KAu(IO3)4 (space group #5)
functional: DFT-r2SCAN
density-of-states mass of conduction electrons: 9.0 m₀
effective conduction band density of states (300 K): 6.7e+20 cm^-3
energy separation between the two lowest conduction bands: 1.03 eV
mh: 12 m₀
density of states effective mass of holes: 12 m₀
effective density of states in the valence band at 300 K: 1.1e+21 cm^-3

Cs2PuBr6 (space group Fm-3m)
functional: r2SCAN+rVV10 shifted to the HSE06 gap
zero-frequency electronic refractive index: 1.86
high-frequency relative permittivity: 3.45
refractive index at 589 nm: 1.93
photon energy at which the direct absorption coefficient reaches 1 μm⁻¹: 2.68 eV
calculated onset–gap separation (E_onset − E_gap): 0.33 eV
photon energy at which the direct absorption coefficient reaches 10 μm⁻¹: 3.56 eV

YSi (yttrium monosilicide) (space group #63)
functional: DFT-r2SCAN
CIE 1976 lightness: 71
color coordinate a*: 0.00
CIELAB yellow-blue coordinate b*: -2
CIELAB chroma C*: 2

SrYAlS4 (space group #11)
functional: DFT-r2SCAN
electron effective mass along an axis tilted 10 degrees from [10−1]: 0.45 m₀
effective mass of electrons along the crystallographic b axis: 0.64 m₀
me* at 22° from the (100) plane normal: 0.71 m₀